{"formula": "Ba₂BiI", "sg": "R3̄m, #166", "case": "temperature: 300", "xc": "Boltzmann equation in PET-MAD, on a structure that the potential relaxed and DFT didn't", "share of the lattice thermal conductivity that is tunnelling between modes at 300 K by the Boltzmann equation in a learned potential [%]": 7, "share of the heat-carrying phonons' scattering that is by four-phonon collisions at 300 K by the Boltzmann equation in a learned potential [%]": 22, "free path beyond which half of the heat is carried at 300 K by the Boltzmann equation in a learned potential [nm]": 12.1, "lattice thermal conductivity along a at 300 K by the Boltzmann equation in a learned potential [W/(m K)]": 0.88, "lattice thermal conductivity along b at 300 K by the Boltzmann equation in a learned potential [W/(m K)]": 0.88, "lattice thermal conductivity along c at 300 K by the Boltzmann equation in a learned potential [W/(m K)]": 0.55}
{"formula": "LaYO3", "sg": "R3c", "case": "temperature: 300", "xc": "Boltzmann equation in PET-MAD, on a structure that the potential relaxed and DFT didn't", "share of the lattice thermal conductivity that is tunnelling between modes at 300 K by the Boltzmann equation in a learned potential [%]": 4, "share of the heat-carrying phonons' scattering that is by four-phonon collisions at 300 K by the Boltzmann equation in a learned potential [%]": 4, "free path beyond which half of the heat is carried at 300 K by the Boltzmann equation in a learned potential [nm]": 80.4}
{"formula": "Cs₂BeSiO₄", "sg": "C2, #5", "case": "temperature: 300", "xc": "Boltzmann equation in PET-MAD, on a structure that the potential relaxed and DFT didn't", "share of the lattice thermal conductivity that is tunnelling between modes at 300 K by the Boltzmann equation in a learned potential [%]": 6, "share of the heat-carrying phonons' scattering that is by four-phonon collisions at 300 K by the Boltzmann equation in a learned potential [%]": 13, "free path beyond which half of the heat is carried at 300 K by the Boltzmann equation in a learned potential [nm]": 7.1}
{"formula": "BaCd₂Sb₂", "sg": "P3̄m1, #164", "case": "temperature: 300", "xc": "Boltzmann equation in PET-MAD, on a structure that the potential relaxed and DFT didn't", "share of the lattice thermal conductivity that is tunnelling between modes at 300 K by the Boltzmann equation in a learned potential [%]": 4, "share of the heat-carrying phonons' scattering that is by four-phonon collisions at 300 K by the Boltzmann equation in a learned potential [%]": 9, "free path beyond which half of the heat is carried at 300 K by the Boltzmann equation in a learned potential [nm]": 37.6}
{"formula": "Ca₂LaNbO₆", "sg": "P2₁, #4", "case": "temperature: 300", "xc": "Boltzmann equation in PET-MAD, on a structure that the potential relaxed and DFT didn't", "share of the lattice thermal conductivity that is tunnelling between modes at 300 K by the Boltzmann equation in a learned potential [%]": 37, "share of the heat-carrying phonons' scattering that is by four-phonon collisions at 300 K by the Boltzmann equation in a learned potential [%]": 11, "free path beyond which half of the heat is carried at 300 K by the Boltzmann equation in a learned potential [nm]": 9.9, "lattice thermal conductivity along a at 300 K by the Boltzmann equation in a learned potential [W/(m K)]": 1.81, "lattice thermal conductivity along b at 300 K by the Boltzmann equation in a learned potential [W/(m K)]": 1.68, "lattice thermal conductivity along c at 300 K by the Boltzmann equation in a learned potential [W/(m K)]": 1.57}
{"formula": "BaLuCuS₃", "sg": "Cmcm, #63", "case": "temperature: 300", "xc": "Boltzmann equation in PET-MAD, on a structure that the potential relaxed and DFT didn't", "share of the lattice thermal conductivity that is tunnelling between modes at 300 K by the Boltzmann equation in a learned potential [%]": 4, "share of the heat-carrying phonons' scattering that is by four-phonon collisions at 300 K by the Boltzmann equation in a learned potential [%]": 11, "free path beyond which half of the heat is carried at 300 K by the Boltzmann equation in a learned potential [nm]": 23.0}
{"formula": "Sr₂SeCl₂", "sg": "P3̄m1, #164", "case": "temperature: 300", "xc": "Boltzmann equation in PET-MAD, on a structure that the potential relaxed and DFT didn't", "share of the lattice thermal conductivity that is tunnelling between modes at 300 K by the Boltzmann equation in a learned potential [%]": 10, "share of the heat-carrying phonons' scattering that is by four-phonon collisions at 300 K by the Boltzmann equation in a learned potential [%]": 13, "free path beyond which half of the heat is carried at 300 K by the Boltzmann equation in a learned potential [nm]": 8.8}